Simulation summary

HISS predicts that the MgIn2Po4(101) surface (space group I-42m) (5.7 Å thick layer) (remark: doubtful: it includes the strain energy of another functional's geometry) has a surface energy of 0.25 J/m2.

PBEsol gives the BaPtGa(100) surface (space group P4/nmm) (11.6 Å thick layer) a surface energy of 0.73 J/m2.

MACE-MPA-0 (machine-learned potential) predicts that the CoCrP2(110) surface (space group Pmc2_1) (8.2 Å thick layer) has a surface energy of 1.40 J/m2.

PBEsol gives the ordered Zr0.5Ti0.5B2(11-20) surface (space group P6/mmm) (7.7 Å thick layer) a surface energy of 4.03 J/m2.

r2SCAN gives the (001) surface of Ti2NbCo3 (space group Imma) (5.9 Å film) a surface energy of 2.45 J/m2.

PBEsol predicts that the (10-11) surface of Nb2Mo3 (space group R-3m) (11.2 Å film) has a surface energy of 3.31 J/m2.

HSE06 predicts that the (11-20) surface of CaLaPTe (space group R3m) (6.5 Å film) has a surface energy of 0.97 J/m2.

PET-OMat-S (machine-learned potential) predicts that the Mg5Ag4Cu(101) surface (space group P4/mmm) (12.6 Å thick layer) has a surface energy of 1.01 J/m2.

vdW-DF2 gives the Nb2PdSi2(100) surface (space group P4/mbm) (15.9 Å thick layer) (remark: doubtful: it includes the strain energy of another functional's geometry) a surface energy of 1.81 J/m2.

PBEsol predicts that the (100) surface of PtSnS (space group Pca21) (15.3 Å film) has a surface energy of 1.17 J/m2.

PBEsol gives the Mn2FeAl3(110) surface (space group P4/mmm) (4.0 Å thick layer) a surface energy of 2.09 J/m2.

HSE06 gives the Cu2SiSeTe2(100) surface (space group Cmc2_1) (12.2 Å thick layer) a surface energy of 0.14 J/m2.

PET-MAD-S 1.6 (machine-learned potential) predicts that the V3Mo3Si2(10-10) surface (space group R32) (7.8 Å thick layer) has a surface energy of 2.90 J/m2.

HSE06 predicts that the Sr2AuN(11-20) surface (space group R3m) (3.8 Å thick layer) has a surface energy of 0.46 J/m2.

LAK predicts that the (100) surface of AuSnAs (space group C2) (13.3 Å film) (remark: doubtful: it includes the strain energy of another functional's geometry) has a surface energy of 0.53 J/m2.

PBEsol predicts that the Ra2MgF6(100) surface (space group I4/mmm) (8.2 Å thick layer) has a surface energy of 0.48 J/m2.

PET-MAD-S 1.6 (machine-learned potential) gives the LaPtPdIn(11-20) surface (space group P-6m2) (4.6 Å thick layer) a surface energy of 1.05 J/m2.

HSEsol predicts that the Au8Al(101) surface (space group I4/mmm) (10.8 Å thick layer) (remark: doubtful: it includes the strain energy of another functional's geometry) has a surface energy of 1.22 J/m2.

r²SCAN+SOC predicts that the Rh3Pt(0001) surface (space group P6_3/mmc) (4.4 Å thick layer) has a surface energy of 1.92 J/m2.

MS0 predicts that the GaBP2(11-20) surface (space group P3m1) (7.0 Å thick layer) (remark: doubtful: it includes the strain energy of another functional's geometry) has a surface energy of 0.49 J/m2.

PBEsol predicts that the (100) surface of Ti2W2CN (space group I-4m2) (4.2 Å film) has a surface energy of 2.29 J/m2.

r2SCAN gives the (001) facet of NaO2 (sodium hyperoxide) (space group Pa-3) (10.9 Å thick layer) (remark: doubtful: the cells may be in different spin or electronic states, so their differences needn't come from the stated change) a surface energy of -0.23 J/m2.

HSE12s gives the Zr2InN(11-20) surface (space group R-3m) (6.5 Å thick layer) (remark: doubtful: it includes the strain energy of another functional's geometry) a surface energy of 1.71 J/m2.

HSE06 predicts that the ordered SnSi1.5Ge0.5C2(010) surface (space group Imm2) (5.1 Å thick layer) (remark: doubtful: it includes the strain energy of another functional's geometry) has a surface energy of 1.52 J/m2.

HSE06 predicts that the AuSnInSe3(010) surface (space group Cmcm) (13.9 Å thick layer) has a surface energy of 0.15 J/m2.

HSE12s gives the ordered Zr0.5Ti0.5PtSi(11-20) surface (space group R3m) (8.4 Å thick layer) (remark: doubtful: it includes the strain energy of another functional's geometry) a surface energy of 2.27 J/m2.

r2SCAN predicts that the ordered Sn0.4Ge0.6Se0.4Te0.6(11-20) surface (space group R3m) (6.3 Å thick layer) has a surface energy of 0.32 J/m2.

r2SCAN predicts that the Ni3InAl2(110) surface (space group P4/mmm) (6.2 Å thick layer) has a surface energy of 1.47 J/m2.

PET-MAD-S 1.6 (machine-learned potential) predicts that the ZrPd2In(110) surface (space group P4/mmm) (9.6 Å thick layer) has a surface energy of 1.13 J/m2.

PET-OMAD-S (machine-learned potential) predicts that the Ti5Si(100) surface (space group Cmmm) (3.9 Å thick layer) has a surface energy of 1.60 J/m2.

r2SCAN gives the (101) surface of CoNi4Cu (space group P4/mmm) (9.6 Å film) a surface energy of 2.35 J/m2.

r2SCAN predicts that the RhPt3(110) surface (space group P4/mmm) (3.9 Å thick layer) has a surface energy of 2.17 J/m2.